Computed values

Ta-W-Rh compound TaWRh6 in P4/mmm by DFT-r2SCAN -> optical absorption per unit volume of a small spherical particle in water between 400 and 700 nm 6.2 μm²/μm³, optical absorption per unit volume of a small spherical particle in water between 700 and 1350 nm 2.4 μm²/μm³
Fr2AgCmF6 in Fm-3m by DFT-r2SCAN -> total magnetic moment 7 μB per formula unit, saturation magnetization 0.39 T
Ag2CdSnSe4 in Pm by r²SCAN+rVV10 -> mean net atomic charge of Ag from Bader analysis 0.33 e, mean net atomic charge of Cd from Bader analysis 0.79 e, mean net atomic charge of Sn from Bader analysis 1.24 e, mean net atomic charge of Se from Bader analysis -0.67 e
SnGeTe2 in Pm by r²SCAN+rVV10 -> electron DOS mass m_de 0.20 m_0, effective density of states in the conduction band at room temperature 2.2e+18 per cm³, energy separation between the two lowest conduction bands 0.12 eV, m_h 0.10 m_0, hole DOS effective mass 0.11 m_0, effective valence band density of states (300 K) 8.8e+17 per cm³
scandium zirconium nitride (Sc3Zr2N4) in R-3m by DFT-r2SCAN -> computed band-gap energy 0.0 eV
Ti2NbNi2Zn2 in R-3m by DFT-r2SCAN -> 3d orbital population per Ti atom (occupied states) 3.0, occupied Ti 3d band centre relative to E_F -1.80 eV, 4d orbital population per Nb atom (occupied states) 4.7, occupied Nb 4d band centre relative to E_F -1.97 eV, 3d orbital population per Ni atom (occupied states) 8.8, occupied Ni 3d band centre relative to E_F -2.38 eV
rubidium indium bromide (RbInBr6) in P1 by r²SCAN+rVV10 -> mean net atomic charge of Rb from Bader analysis 0.87 e, mean net atomic charge of In from Bader analysis 1.45 e, mean net atomic charge of Br from Bader analysis -0.39 e
Sr-Pd-Al compound SrPdAl3 in Pnma by DFT-r2SCAN -> wavelength at the reflectance minimum 490 nm, reflectance at the local minimum of the reflection spectrum 52 %
sodium neptunium fluoride (NaNp2F7) in C2/m by DFT-r2SCAN -> mean atomic volume 16 Å^3/atom
potassium indium sulfide (KIn5S8) in C2/m by DFT-r2SCAN -> 3p orbital population per K atom (occupied states) 6.0, occupied K 3p band centre relative to the VBM -13.32 eV, 5s orbital population per In atom (occupied states) 0.9, occupied In 5s band centre relative to the VBM -5.60 eV, 5p orbital population per In atom (occupied states) 1.5, 3p orbital population per S atom (occupied states) 4.7
Sc-Zr-Fe-Cu compound ScZrFeCu in F-43m by DFT-r2SCAN -> shear modulus of elasticity 43.6 GPa, Young's modulus 115 GPa, Poisson's ratio 0.31, theoretical density 6.39 g/cm3, K 102 GPa, universal elastic anisotropy index 0.01
tantalum niobium gallium carbide (TaNb3Ga2C2) in P3m1 by DFT-r2SCAN -> colour parameter L* 74, redness (a*) 0.00, b* coordinate in CIELAB colour space -1, colour coordinate C* (CIELAB) 1
La-Mg-Zn compound LaMgZn in Pmma by DFT-r2SCAN -> distance between the nearest magnesium and zinc atoms 2.83 Å, distance between the nearest lanthanum and zinc atoms 3.18 Å
strontium bismuth iodide (Sr2BiI) in R-3m by r²SCAN shifted to the HSE06 gap + SOC -> computed absorption threshold measured from the band-gap energy 0.22 eV, optical absorption edge at 10 μm⁻¹ (direct transitions only) 1.93 eV, coefficient of direct absorption for 589 nm light 13 per μm, ideal solar cell efficiency η (thickness L = 0.5 μm, direct absorption) 27.6 %
LuCsPo2 in R-3m by r²SCAN+rVV10 -> heat of formation -1.3 eV/atom
C6H12Li2O12S2 in P-1 by r²SCAN + SOC -> SOC-induced valence-band spin splitting 0.00 meV, α (VB spin splitting) 0.00 eV Å, conduction-band spin splitting 0.00 meV, spin-splitting coefficient α_CB 0.00 eV Å